Relaxed structures from a DFT study of Ge on Pd's site at the 1/2⟨110⟩ edge dislocation in Pd (Fm-3m)

They can include metastable forms and reference structures, such as a clean host or a free molecule. Learned potentials proposed many of the starting structures, and made any amorphous part.

The defect in the dipole's cell (GePd743), relaxed in PBEsol with the first 504 atoms held:
744
Lattice="42.7653 0 0 0.0709 26.8455 2.3746 0 0 9.4982" pbc="T T T"
Pd 17.099 1.223 0.717
Pd 42.672 1.163 0.729
Pd 2.759 1.301 0.702
Pd 5.615 1.403 0.681
Pd 8.49 1.445 0.675
Pd 11.375 1.429 0.677
Pd 14.242 1.353 0.69
Pd 28.56 7.422 0.691
Pd 31.296 7.415 0.692
Pd 34.032 7.45 0.688
Pd 25.825 7.469 0.686
Pd 36.768 7.527 0.678
Pd 23.094 7.56 0.677
Pd 17.703 7.836 0.699
Pd 2.09 7.926 0.721
Pd 36.985 0.884 0.775
Pd 39.826 1.018 0.753
Pd 15.075 7.994 0.783
Pd 4.701 8.055 0.832
Pd 12.482 8.064 0.921
Pd 9.889 8.043 1.013
Pd 7.291 8.064 0.969
Pd 1.243 3.424 1.444
Pd 15.761 3.484 1.424
Pd 4.111 3.552 1.403
Pd 7.01 3.616 1.367
Pd 9.948 3.619 1.358
Pd 12.875 3.589 1.381
Pd 35.514 3.035 1.523
Pd 38.33 3.146 1.502
Pd 18.623 3.336 1.463
Pd 41.16 3.28 1.475
Pd 27.237 9.691 1.487
Pd 29.941 9.666 1.484
Pd 32.646 9.678 1.485
Pd 35.349 9.732 1.488
Pd 24.538 9.759 1.493
Pd 38.043 9.832 1.492
Pd 21.853 9.876 1.502
Pd 19.187 10.027 1.525
Pd 40.721 9.968 1.505
Pd 0.616 10.122 1.538
Pd 16.535 10.191 1.566
Pd 3.267 10.27 1.586
Pd 5.924 10.349 1.65
Pd 13.882 10.313 1.624
Pd 37.923 16.639 1.573
Pd 40.577 16.795 1.613
Pd 0.483 16.94 1.633
Pd 16.674 16.993 1.633
Pd 3.171 17.056 1.639
Pd 5.872 17.128 1.643
Pd 11.281 17.143 1.644
Pd 13.982 17.092 1.639
Pd 8.577 17.154 1.645
Pd 11.226 10.348 1.686
Pd 8.577 10.352 1.699
Pd 8.475 5.786 1.98
Pd 11.438 5.781 2
Pd 14.426 5.729 2.107
Pd 5.493 5.775 2.059
Pd 39.642 5.413 2.242
Pd 20.17 5.457 2.229
Pd 42.453 5.544 2.21
Pd 17.334 5.599 2.187
Pd 2.546 5.68 2.16
Pd 25.754 5.236 2.28
Pd 28.529 5.183 2.29
Pd 31.3 5.176 2.292
Pd 34.073 5.216 2.284
Pd 22.97 5.331 2.259
Pd 36.852 5.298 2.267
Pd 33.977 11.957 2.293
Pd 36.66 12.037 2.307
Pd 39.332 12.167 2.324
Pd 41.996 12.32 2.348
Pd 4.317 26.004 2.342
Pd 12.827 26.043 2.337
Pd 7.152 26.075 2.332
Pd 9.99 26.089 2.332
Pd 17.918 12.384 2.362
Pd 1.894 12.47 2.375
Pd 15.253 12.525 2.39
Pd 4.564 12.58 2.404
Pd 7.238 12.622 2.434
Pd 9.909 12.623 2.443
Pd 12.581 12.602 2.422
Pd 39.099 18.989 2.442
Pd 4.473 19.346 2.444
Pd 15.414 19.299 2.449
Pd 7.209 19.397 2.438
Pd 9.945 19.406 2.438
Pd 12.681 19.374 2.441
Pd 38.553 25.603 2.409
Pd 41.402 25.748 2.385
Pd 1.48 25.888 2.362
Pd 15.665 25.943 2.352
Pd 41.786 19.131 2.461
Pd 1.74 19.254 2.455
Pd 9.933 1.444 3.05
Pd 21.734 7.62 3.048
Pd 38.132 7.58 3.047
Pd 40.849 7.706 3.042
Pd 38.405 0.949 3.139
Pd 41.248 1.09 3.115
Pd 1.333 1.235 3.09
Pd 15.671 1.293 3.078
Pd 4.186 1.359 3.065
Pd 7.05 1.432 3.051
Pd 12.811 1.399 3.056
Pd 27.192 7.44 3.064
Pd 29.928 7.414 3.066
Pd 32.664 7.428 3.065
Pd 24.458 7.51 3.056
Pd 35.4 7.484 3.058
Pd 0.767 7.849 3.065
Pd 19.036 7.759 3.056
Pd 16.382 7.917 3.107
Pd 3.401 8 3.143
Pd 37.971 14.367 3.131
Pd 13.777 8.047 3.224
Pd 40.634 14.519 3.158
Pd 0.533 14.671 3.181
Pd 16.62 14.729 3.186
Pd 3.207 14.797 3.197
Pd 13.942 14.833 3.203
Pd 5.89 14.87 3.212
Pd 8.575 14.893 3.223
Pd 11.259 14.882 3.219
Pd 3.027 21.535 3.233
Pd 5.805 21.612 3.218
Pd 8.577 21.646 3.212
Pd 11.348 21.633 3.215
Pd 14.124 21.575 3.226
Pd 5.997 8.076 3.279
Pd 40.196 21.293 3.289
Pd 0.238 21.423 3.258
Pd 8.589 8.047 3.383
Pd 11.187 8.053 3.356
Pd 8.476 3.621 3.733
Pd 11.417 3.611 3.74
Pd 17.194 3.412 3.819
Pd 42.581 3.352 3.835
Pd 2.674 3.493 3.799
Pd 14.322 3.546 3.776
Pd 5.555 3.595 3.758
Pd 34.11 2.994 3.905
Pd 36.921 3.086 3.888
Pd 39.743 3.211 3.863
Pd 20.046 3.261 3.853
Pd 25.887 9.719 3.865
Pd 28.589 9.673 3.86
Pd 31.293 9.667 3.858
Pd 33.998 9.699 3.861
Pd 23.193 9.812 3.871
Pd 36.698 9.776 3.864
Pd 20.518 9.949 3.886
Pd 39.384 9.897 3.871
Pd 42.053 10.044 3.894
Pd 17.86 10.109 3.918
Pd 1.941 10.2 3.935
Pd 4.595 10.321 3.991
Pd 12.553 10.34 4.032
Pd 15.209 10.262 3.968
Pd 39.249 16.718 3.97
Pd 41.91 16.87 4
Pd 1.825 17.003 4.012
Pd 15.33 17.049 4.011
Pd 4.52 17.098 4.015
Pd 7.224 17.146 4.019
Pd 12.632 17.124 4.016
Pd 9.929 17.153 4.02
Pd 41.49 23.557 4.024
Pd 1.553 23.69 3.998
Pd 15.594 23.741 3.99
Pd 4.367 23.796 3.978
Pd 12.782 23.831 3.973
Pd 7.174 23.86 3.968
Pd 9.977 23.872 3.967
Pd 9.901 10.349 4.076
Pd 7.252 10.355 4.055
Pd 38.644 23.414 4.054
Pd 6.989 5.788 4.382
Pd 9.954 5.783 4.352
Pd 12.933 5.767 4.423
Pd 4.006 5.738 4.491
Pd 15.892 5.67 4.529
Pd 24.363 5.279 4.645
Pd 21.572 5.391 4.62
Pd 38.245 5.352 4.63
Pd 18.758 5.527 4.585
Pd 41.043 5.477 4.601
Pd 1.108 5.613 4.563
Pd 29.914 5.174 4.666
Pd 32.686 5.19 4.664
Pd 35.461 5.252 4.652
Pd 35.319 11.989 4.675
Pd 37.998 12.097 4.69
Pd 40.665 12.242 4.71
Pd 19.249 12.303 4.723
Pd 0.562 12.397 4.736
Pd 42.824 25.82 4.747
Pd 17.086 25.878 4.738
Pd 2.899 25.951 4.726
Pd 5.735 26.046 4.71
Pd 14.246 25.999 4.718
Pd 8.571 26.089 4.706
Pd 11.409 26.073 4.708
Pd 3.228 12.533 4.763
Pd 16.587 12.46 4.75
Pd 5.901 12.609 4.794
Pd 8.574 12.625 4.817
Pd 11.244 12.617 4.81
Pd 13.917 12.572 4.78
Pd 37.772 18.913 4.79
Pd 40.437 19.062 4.831
Pd 0.378 19.195 4.834
Pd 3.105 19.305 4.824
Pd 14.048 19.342 4.819
Pd 5.841 19.377 4.815
Pd 8.577 19.406 4.812
Pd 11.313 19.395 4.813
Pd 37.128 25.535 4.797
Pd 39.978 25.675 4.771
Pd 5.615 1.403 5.43
Pd 8.49 1.445 5.424
Pd 11.375 1.429 5.426
Pd 14.242 1.353 5.44
Pd 28.56 7.422 5.44
Pd 31.296 7.415 5.441
Pd 34.032 7.45 5.437
Pd 25.825 7.469 5.435
Pd 36.768 7.527 5.427
Pd 23.094 7.56 5.426
Pd 39.493 7.641 5.417
Pd 20.381 7.686 5.423
Pd 17.703 7.836 5.448
Pd 42.196 7.776 5.423
Pd 36.985 0.884 5.524
Pd 39.826 1.018 5.502
Pd 17.099 1.223 5.466
Pd 42.672 1.163 5.478
Pd 2.759 1.301 5.452
Pd 2.09 7.926 5.47
Pd 15.075 7.994 5.532
Pd 36.638 14.301 5.492
Pd 39.303 14.441 5.519
Pd 41.965 14.597 5.545
Pd 4.701 8.055 5.581
Pd 1.869 14.739 5.564
Pd 17.954 14.658 5.551
Pd 4.548 14.841 5.579
Pd 15.282 14.788 5.569
Pd 7.233 14.886 5.593
Pd 9.917 14.891 5.597
Pd 12.601 14.864 5.586
Pd 41.603 21.359 5.647
Pd 1.634 21.482 5.619
Pd 15.515 21.529 5.611
Pd 4.417 21.579 5.599
Pd 7.191 21.635 5.588
Pd 9.963 21.645 5.587
Pd 12.735 21.609 5.594
Pd 7.291 8.064 5.718
Pd 12.482 8.064 5.67
Pd 38.778 21.224 5.683
Pd 9.889 8.043 5.763
Pd 7.01 3.616 6.116
Pd 9.948 3.619 6.107
Pd 12.875 3.589 6.13
Pd 18.623 3.336 6.212
Pd 41.16 3.28 6.225
Pd 1.243 3.424 6.193
Pd 15.761 3.484 6.173
Pd 4.111 3.552 6.153
Pd 27.237 9.691 6.236
Pd 29.941 9.666 6.233
Pd 32.646 9.678 6.234
Pd 35.349 9.732 6.237
Pd 24.538 9.759 6.242
Pd 38.043 9.832 6.241
Pd 35.514 3.035 6.272
Pd 38.33 3.146 6.251
Pd 21.853 9.876 6.251
Pd 19.187 10.027 6.274
Pd 40.721 9.968 6.254
Pd 0.616 10.122 6.287
Pd 16.535 10.191 6.316
Pd 3.267 10.27 6.336
Pd 37.923 16.639 6.322
Pd 5.771 23.834 6.346
Pd 8.575 23.873 6.341
Pd 11.379 23.858 6.343
Pd 5.924 10.349 6.399
Pd 11.226 10.348 6.435
Pd 13.882 10.313 6.373
Pd 8.577 10.352 6.448
Pd 40.577 16.795 6.362
Pd 0.483 16.94 6.382
Pd 16.674 16.993 6.382
Pd 3.171 17.056 6.388
Pd 5.872 17.128 6.392
Pd 11.281 17.143 6.393
Pd 13.982 17.092 6.388
Pd 8.577 17.154 6.395
Pd 40.069 23.486 6.413
Pd 0.141 23.626 6.385
Pd 2.961 23.748 6.362
Pd 14.187 23.792 6.355
Pd 8.475 5.786 6.729
Pd 11.438 5.781 6.749
Pd 5.493 5.775 6.808
Pd 17.334 5.599 6.937
Pd 2.546 5.68 6.909
Pd 14.426 5.729 6.856
Pd 25.754 5.236 7.029
Pd 28.529 5.183 7.039
Pd 31.3 5.176 7.041
Pd 34.073 5.216 7.034
Pd 22.97 5.331 7.008
Pd 36.852 5.298 7.016
Pd 39.642 5.413 6.991
Pd 20.17 5.457 6.978
Pd 42.453 5.544 6.959
Pd 33.977 11.957 7.042
Pd 36.66 12.037 7.057
Pd 39.332 12.167 7.073
Pd 41.996 12.32 7.097
Pd 17.918 12.384 7.111
Pd 1.894 12.47 7.124
Pd 15.253 12.525 7.139
Pd 41.402 25.748 7.134
Pd 1.48 25.888 7.111
Pd 15.665 25.943 7.102
Pd 4.317 26.004 7.091
Pd 12.827 26.043 7.086
Pd 7.152 26.075 7.082
Pd 9.99 26.089 7.081
Pd 4.564 12.58 7.153
Pd 7.238 12.622 7.183
Pd 9.909 12.623 7.192
Pd 12.581 12.602 7.171
Pd 39.099 18.989 7.191
Pd 41.786 19.131 7.21
Pd 1.74 19.254 7.204
Pd 4.473 19.346 7.193
Pd 15.414 19.299 7.198
Pd 7.209 19.397 7.187
Pd 9.945 19.406 7.187
Pd 12.681 19.374 7.19
Pd 38.553 25.603 7.159
Pd 1.333 1.235 7.839
Pd 15.671 1.293 7.827
Pd 4.186 1.359 7.814
Pd 7.05 1.432 7.799
Pd 9.933 1.444 7.799
Pd 12.811 1.399 7.805
Pd 27.192 7.44 7.813
Pd 29.928 7.414 7.815
Pd 32.664 7.428 7.814
Pd 24.458 7.51 7.805
Pd 35.4 7.484 7.807
Pd 21.734 7.62 7.797
Pd 38.132 7.58 7.796
Pd 40.849 7.706 7.791
Pd 0.767 7.849 7.814
Pd 19.036 7.759 7.804
Pd 38.405 0.949 7.887
Pd 41.248 1.09 7.864
Pd 16.382 7.917 7.856
Pd 3.401 8 7.892
Pd 37.971 14.367 7.88
Pd 40.634 14.519 7.907
Pd 0.533 14.671 7.93
Pd 16.62 14.729 7.935
Pd 3.207 14.797 7.946
Pd 13.777 8.047 7.973
Pd 5.997 8.076 8.028
Pd 13.942 14.833 7.953
Pd 5.89 14.87 7.961
Pd 8.575 14.893 7.972
Pd 11.259 14.883 7.968
Pd 40.196 21.293 8.038
Pd 0.238 21.423 8.007
Pd 3.027 21.535 7.982
Pd 5.805 21.612 7.967
Pd 8.577 21.646 7.961
Pd 11.348 21.633 7.964
Pd 14.124 21.575 7.975
Pd 8.589 8.047 8.132
Pd 11.187 8.053 8.105
Pd 2.674 3.493 8.548
Pd 14.322 3.546 8.525
Pd 5.555 3.595 8.507
Pd 8.476 3.621 8.482
Pd 11.417 3.611 8.489
Pd 36.921 3.086 8.637
Pd 39.743 3.211 8.612
Pd 20.046 3.261 8.602
Pd 17.194 3.412 8.568
Pd 42.581 3.352 8.584
Pd 25.887 9.719 8.614
Pd 28.589 9.673 8.609
Pd 31.293 9.667 8.607
Pd 33.998 9.699 8.61
Pd 23.193 9.812 8.62
Pd 36.698 9.776 8.613
Pd 20.518 9.949 8.635
Pd 39.384 9.897 8.62
Pd 42.053 10.044 8.642
Pd 34.11 2.994 8.654
Pd 17.86 10.109 8.667
Pd 1.941 10.2 8.684
Pd 4.595 10.321 8.74
Pd 15.209 10.262 8.717
Pd 39.249 16.718 8.719
Pd 41.91 16.87 8.749
Pd 1.553 23.69 8.748
Pd 15.594 23.741 8.739
Pd 4.367 23.796 8.727
Pd 12.782 23.831 8.722
Pd 7.174 23.86 8.717
Pd 9.977 23.872 8.716
Pd 9.901 10.349 8.825
Pd 12.553 10.34 8.781
Pd 7.252 10.355 8.804
Pd 1.825 17.003 8.761
Pd 15.33 17.049 8.76
Pd 4.52 17.098 8.764
Pd 7.224 17.146 8.768
Pd 12.632 17.124 8.765
Pd 9.929 17.153 8.769
Pd 38.644 23.414 8.804
Pd 41.49 23.557 8.773
Pd 6.989 5.788 9.131
Pd 9.954 5.783 9.101
Pd 4.006 5.738 9.24
Pd 12.933 5.767 9.172
Pd 18.758 5.527 9.334
Pd 1.108 5.613 9.312
Pd 15.892 5.67 9.278
Pd 29.914 5.174 9.415
Pd 32.686 5.19 9.413
Pd 24.363 5.279 9.394
Pd 35.461 5.252 9.401
Pd 21.572 5.391 9.368
Pd 38.245 5.352 9.379
Pd 41.043 5.477 9.35
Pd 35.319 11.989 9.424
Pd 37.998 12.097 9.438
Pd 40.665 12.242 9.459
Pd 19.249 12.303 9.472
Pd 0.562 12.397 9.485
Pd 3.228 12.533 9.512
Pd 16.587 12.46 9.499
Pd 5.901 12.609 9.543
Pd 13.917 12.572 9.529
Pd 37.772 18.913 9.539
Pd 37.128 25.535 9.546
Pd 39.978 25.675 9.52
Pd 42.824 25.82 9.496
Pd 17.086 25.878 9.487
Pd 2.899 25.951 9.474
Pd 5.735 26.046 9.459
Pd 14.246 25.999 9.467
Pd 8.571 26.089 9.455
Pd 11.409 26.073 9.457
Pd 8.574 12.625 9.566
Pd 11.244 12.617 9.559
Pd 40.437 19.062 9.58
Pd 0.378 19.195 9.583
Pd 3.105 19.305 9.573
Pd 14.048 19.342 9.568
Pd 5.841 19.377 9.564
Pd 8.577 19.406 9.561
Pd 11.313 19.395 9.562
Pd 39.493 7.641 10.166
Pd 20.381 7.686 10.172
Pd 42.196 7.776 10.172
Pd 36.638 14.301 10.241
Pd 39.303 14.441 10.268
Pd 41.965 14.597 10.294
Pd 1.869 14.739 10.313
Pd 17.954 14.658 10.3
Pd 4.548 14.841 10.328
Pd 15.282 14.788 10.318
Pd 7.233 14.886 10.342
Pd 9.917 14.891 10.346
Pd 12.601 14.864 10.335
Pd 4.417 21.579 10.348
Pd 7.191 21.635 10.337
Pd 9.963 21.645 10.336
Pd 12.735 21.609 10.343
Pd 38.778 21.224 10.432
Pd 41.603 21.359 10.396
Pd 1.634 21.482 10.368
Pd 15.515 21.529 10.36
Pd 0.141 23.626 11.134
Pd 2.961 23.748 11.111
Pd 5.771 23.834 11.095
Pd 14.187 23.792 11.104
Pd 8.575 23.873 11.09
Pd 11.379 23.858 11.092
Pd 40.069 23.486 11.162
Pd 19.955 1.071 0.742
Pd 28.478 0.734 0.788
Pd 31.316 0.734 0.794
Pd 25.643 0.8 0.781
Pd 34.152 0.785 0.792
Pd 22.804 0.925 0.764
Pd 29.903 2.945 1.534
Pd 27.1 2.978 1.528
Pd 32.707 2.966 1.535
Pd 24.291 3.064 1.514
Pd 21.466 3.189 1.492
Pd 24.654 16.547 1.536
Pd 27.306 16.501 1.463
Pd 32.614 16.454 1.463
Pd 35.271 16.507 1.523
Pd 22.001 16.685 1.583
Pd 19.346 16.853 1.615
Pd 31.279 18.747 2.143
Pd 28.692 18.74 2.151
Pd 26.088 18.819 2.241
Pd 28.607 11.935 2.284
Pd 31.292 11.925 2.284
Pd 25.925 11.981 2.299
Pd 23.248 12.075 2.318
Pd 20.58 12.221 2.337
Pd 33.862 18.739 2.255
Pd 36.459 18.837 2.376
Pd 23.47 18.873 2.388
Pd 20.824 19.044 2.446
Pd 27.084 25.39 2.436
Pd 29.957 25.361 2.441
Pd 24.231 25.495 2.419
Pd 35.704 25.477 2.436
Pd 21.37 25.651 2.396
Pd 18.512 25.806 2.374
Pd 18.133 19.186 2.457
Pd 32.846 25.398 2.451
Pd 24.224 0.86 3.149
Pd 21.38 0.995 3.128
Pd 18.528 1.147 3.104
Pd 27.284 14.217 3.078
Pd 29.955 14.189 3.065
Pd 32.627 14.196 3.078
Pd 35.302 14.249 3.105
Pd 24.613 14.283 3.113
Pd 21.947 14.415 3.141
Pd 29.897 0.729 3.166
Pd 32.731 0.749 3.167
Pd 27.061 0.769 3.16
Pd 35.567 0.829 3.159
Pd 19.286 14.579 3.165
Pd 16.909 21.476 3.249
Pd 22.558 21.2 3.324
Pd 37.351 21.156 3.333
Pd 19.712 21.349 3.279
Pd 34.43 21.05 3.423
Pd 25.495 21.085 3.39
Pd 28.42 21.018 3.452
Pd 31.449 21.022 3.516
Pd 28.635 16.464 3.819
Pd 31.283 16.458 3.819
Pd 31.305 2.95 3.91
Pd 25.696 3.017 3.898
Pd 28.503 2.957 3.907
Pd 22.88 3.123 3.879
Pd 25.983 16.505 3.868
Pd 33.939 16.472 3.869
Pd 23.327 16.607 3.937
Pd 36.596 16.566 3.925
Pd 20.676 16.773 3.976
Pd 18.013 16.928 4
Pd 21.271 23.465 4.039
Pd 18.421 23.616 4.013
Pd 27.031 23.224 4.136
Pd 29.944 23.178 4.12
Pd 32.893 23.204 4.127
Pd 24.143 23.313 4.076
Pd 35.783 23.283 4.093
Pd 29.965 18.773 4.502
Pd 32.561 18.74 4.564
Pd 27.371 18.752 4.574
Pd 27.142 5.203 4.661
Pd 29.949 11.926 4.658
Pd 32.634 11.936 4.663
Pd 24.586 12.019 4.684
Pd 27.266 11.951 4.666
Pd 21.913 12.144 4.701
Pd 24.781 18.813 4.693
Pd 35.153 18.774 4.696
Pd 22.16 18.963 4.797
Pd 19.486 19.118 4.828
Pd 16.776 19.247 4.828
Pd 28.525 25.383 4.817
Pd 31.397 25.37 4.815
Pd 34.273 25.427 4.818
Pd 25.653 25.45 4.809
Pd 22.798 25.576 4.78
Pd 19.94 25.729 4.759
Pd 28.619 14.201 5.444
Pd 31.288 14.193 5.445
Pd 28.48 0.742 5.541
Pd 31.317 0.737 5.544
Pd 25.642 0.805 5.532
Pd 34.15 0.784 5.539
Pd 22.803 0.923 5.514
Pd 19.955 1.071 5.491
Pd 25.949 14.24 5.47
Pd 33.963 14.216 5.466
Pd 23.279 14.34 5.504
Pd 20.616 14.496 5.527
Pd 18.308 21.414 5.636
Pd 24.025 21.13 5.742
Pd 35.903 21.094 5.744
Pd 21.131 21.275 5.67
Pd 32.934 21.028 5.85
Pd 27.001 21.047 5.862
Pd 29.959 21.034 5.888
Pd 21.466 3.188 6.241
Pd 27.308 16.482 6.217
Pd 29.953 16.473 6.19
Pd 32.606 16.461 6.215
Pd 29.904 2.947 6.285
Pd 27.1 2.978 6.279
Pd 32.708 2.967 6.283
Pd 24.29 3.063 6.264
Pd 24.654 16.542 6.281
Pd 35.268 16.508 6.272
Pd 22.001 16.687 6.331
Pd 19.346 16.852 6.364
Pd 37.216 23.345 6.447
Pd 22.7 23.385 6.427
Pd 19.843 23.54 6.399
Pd 17.006 23.681 6.375
Pd 28.505 23.209 6.512
Pd 31.433 23.195 6.502
Pd 34.343 23.233 6.485
Pd 25.581 23.252 6.485
Pd 28.654 18.789 6.907
Pd 31.256 18.764 6.891
Pd 28.607 11.939 7.036
Pd 31.291 11.928 7.033
Pd 33.851 18.741 7.003
Pd 26.068 18.768 7.01
Pd 25.927 11.982 7.05
Pd 23.248 12.074 7.067
Pd 20.58 12.221 7.086
Pd 36.455 18.837 7.125
Pd 23.469 18.877 7.13
Pd 21.367 25.65 7.144
Pd 18.512 25.805 7.122
Pd 20.824 19.041 7.192
Pd 18.132 19.185 7.203
Pd 27.087 25.415 7.187
Pd 29.97 25.378 7.197
Pd 32.841 25.393 7.194
Pd 24.222 25.506 7.171
Pd 35.702 25.475 7.182
Pd 27.285 14.231 7.832
Pd 29.951 14.201 7.815
Pd 32.625 14.197 7.827
Pd 29.899 0.728 7.918
Pd 27.06 0.756 7.911
Pd 32.738 0.757 7.919
Pd 35.57 0.83 7.908
Pd 24.224 0.854 7.899
Pd 21.38 0.995 7.877
Pd 18.528 1.148 7.853
Pd 35.302 14.249 7.853
Pd 24.615 14.284 7.862
Pd 21.946 14.411 7.889
Pd 19.285 14.577 7.914
Pd 19.709 21.346 8.024
Pd 16.908 21.475 7.996
Pd 22.552 21.195 8.064
Pd 37.352 21.155 8.081
Pd 34.434 21.049 8.167
Pd 25.53 21.068 8.226
Pd 31.462 21.029 8.258
Pd 28.527 21.073 8.298
Pd 25.696 3.012 8.646
Pd 22.88 3.122 8.627
Pd 25.985 16.527 8.628
Pd 28.621 16.509 8.578
Pd 31.278 16.461 8.567
Pd 33.938 16.472 8.616
Pd 28.501 2.953 8.656
Pd 31.305 2.95 8.66
Pd 23.323 16.597 8.683
Pd 36.596 16.566 8.673
Pd 20.673 16.77 8.724
Pd 18.011 16.926 8.749
Pd 24.123 23.309 8.818
Pd 35.785 23.282 8.841
Pd 21.265 23.462 8.789
Pd 18.421 23.614 8.762
Pd 27.04 23.22 8.856
Pd 30.003 23.216 8.891
Pd 32.904 23.208 8.877
Pd 29.958 18.77 9.249
Pd 32.56 18.74 9.311
Pd 27.142 5.201 9.409
Pd 29.948 11.928 9.406
Pd 32.634 11.934 9.411
Pd 24.586 12.022 9.433
Pd 27.266 11.958 9.415
Pd 35.153 18.774 9.444
Pd 27.339 18.921 9.36
Pd 21.912 12.142 9.45
Pd 24.746 18.789 9.451
Pd 22.14 18.958 9.548
Pd 22.792 25.575 9.533
Pd 19.938 25.729 9.509
Pd 19.478 19.116 9.577
Pd 16.774 19.246 9.576
Pd 25.65 25.438 9.555
Pd 28.528 25.379 9.568
Pd 31.42 25.388 9.577
Pd 34.279 25.43 9.568
Pd 28.618 14.209 10.191
Pd 31.291 14.187 10.191
Pd 33.965 14.213 10.213
Pd 25.948 14.253 10.219
Pd 23.278 14.338 10.253
Pd 20.616 14.495 10.276
Pd 21.11 21.276 10.419
Pd 18.303 21.415 10.386
Pd 23.955 21.114 10.466
Pd 35.905 21.094 10.493
Pd 32.955 21.028 10.598
Ge 26.987 21.119 10.613
Pd 30.026 21.021 10.653
Pd 29.963 16.455 10.931
Pd 17.005 23.682 11.125
Pd 28.467 23.148 11.224
Pd 25.597 23.197 11.192
Pd 34.35 23.237 11.238
Pd 37.217 23.345 11.197
Pd 22.7 23.385 11.182
Pd 19.839 23.544 11.15
Pd 31.445 23.201 11.266
